Computed values

Within LDA, rhombohedral Hf₄PbC₃Ge₂ in R3m, rhombohedral (at 6 GPa) is found to have a density of states within about 0.2 eV of the Fermi level of 0.425 states/eV per atom. Within r²SCAN, HfZr2TiN4 in C2/m (-1% uniaxial strain along [001]) is found to have a density of states within about 0.2 eV of the Fermi level of 0.361 states/eV per atom, an energy relative to the unstrained cell of 1.291 meV/atom and a uniaxial stress, positive in tension of -3.531 GPa. Within PBE, orthorhombic AgSb₂Au in Cmmm, orthorhombic is found to have a density of states within about 0.2 eV of the Fermi level of 0.399 states/eV per atom and a mean Fermi velocity of 11.62 10⁵ m/s. Within PBEsol+D3, orthorhombic PbSiGe₆ in Amm2, orthorhombic (remark: doubtful: the k-mesh, or the interpolation on it, may be too coarse) is found to have a density of states within about 0.2 eV of the Fermi level of 0.066 states/eV per atom. Within TPSS, cubic NiGe in Pm3̄m, cubic is found to have a density of states within about 0.2 eV of the Fermi level of 0.498 states/eV per atom and a mean Fermi velocity of 6.557 10⁵ m/s. monoclinic Al₃Cu₃Ni in Cm, monoclinic (-1.5% uniaxial strain along [010]) was studied in LDA, where its density of states within about 0.2 eV of the Fermi level equals 0.243 states/eV per atom. trigonal Sn₃C in P3̄m1, trigonal was studied in PBEsol, where its density of states within about 0.2 eV of the Fermi level equals 0.390 states/eV per atom. Within PBE, monoclinic C₃Si₅ in Cm, monoclinic is found to have a density of states within about 0.2 eV of the Fermi level of 0.213 states/eV per atom.